| Formula | Space group | Method | Remark | Bulk modulus [GPa] |
|---|---|---|---|---|
| HgZn4S2Te3 | Cm, monoclinic | DFT (PBEsol) | - | 56 |
| Fe5Ni | P-1, triclinic | DFT (PBEsol) | doubtful: it relaxed to a cell whose proportions differ from the given one's by over 8% | 181 |
| Ca5Ir3O12 | P-62m, hexagonal | DFT (PBEsol) | - | 133 |
| Pt2Co3Rh5Ni6 | Fmm2, orthorhombic | SevenNet-0 (machine-learned potential) | - | 220 |
| Li4MgZnCd2As4 | I-42m, tetragonal | r2SCAN meta-GGA | - | 54 |
| Fe2CoPd3 | P4/mmm, tetragonal | EAM (force field) | - | 180 |
| TaMo5Pt10 | Immm | DFT (PBEsol) | - | 288 |
| TlAsSe3 | P21, monoclinic | PET-MAD-S 1.6 (machine-learned potential) | - | 15 |
| BaAlInPo4 | I222 | DFT (PBEsol) | - | 24 |
| MgCrAlO4 | Imma | DFT (PBEsol) | - | 184 |
| SrCa2Cu3O6 | C2/m, monoclinic | r2SCAN meta-GGA | - | 131 |
| La3Pd2CuIn3 | P-62m | DFT (PBEsol) | - | 80 |